First-principles data

compound, symmetry, case, lab value, functional, remark, result
monoclinic In7P5As2, C2, "C2-type order, 48% pairs of dissimilar atoms", -, SCAN, doubtful: it includes the strain energy of another functional's geometry, energy of formation -0.33 eV/atom
tetragonal MnAuAl4, I422, -, -, SCAN, -, net moment 0.43 μB/atom
Mn6IrFeN2, Fm-3m, -1.2% biaxial strain in the (001) plane, -, PW91, -, density of states within about 0.2 eV of the Fermi level 1.197 states/eV per atom; spin polarisation near the Fermi level 11.42 %; largest spin moment on one atom 2.886 μB
cubic Ta6PtAl, Pm-3, -, -, PET-OMAD-S (machine-learned potential), -, bulk modulus 195 GPa
GeBi2Te4, -, 2D slab, -, HSE06@PBE, -, computed smallest direct gap 0.967 eV
MoFeP, Pnma, -, -, DFT-PBEsol, -, longest distance from P to its first shell of neighbours 2.570 Å
Cd2SSe, -, sheet, -, DFT-PBEsol, doubtful, electron affinity 4.73 eV
NiAs-type MnTe, -, "uniaxial [0001] strain of -4.5%, laterally clamped", -, DFT-r2SCAN, -, net moment 0.00 μB/atom
monoclinic PbCdS2O6, Pm, -, -, DFT-PBEsol, -, longest distance from Cd to its first shell of neighbours 2.467 Å
LaBiAl2O6, P42/mcm, -1% biaxial strain in the (001) plane, -, DFT-r2SCAN, -, mean electron mass 0.46 m_e
cubic RbF, F-43m, -, "RbF (rock salt, Fm-3m): band gap = 10.3 eV (mostly low-temperature values)", PBE+D3(BJ), -, computed smallest direct gap 4.978 eV
Sr2BrI3, P3m1, -, -, SevenNet-l3i5+D3(BJ) (machine-learned potential), -, volume 42.0 Å³/atom